When infinite-layer CuCaO2 is calculated with DFT (PBE) (remark: doubtful: it includes the strain energy of another functional's geometry), the E_form is -1.74 eV per atom.

When ScB7N8 (Cm) is calculated with PET-MAD-S 1.6+D3(BJ) (machine-learned potential), the E_form is -1.25 eV per atom.

We ran DFT (PBEsol) on Nb3CP2 (#164) and found that its E_form is -0.62 eV per atom.

We ran DFT (PBE) on CoGe (cobalt monogermanide) (#62) and found that its E_form is -0.12 eV per atom.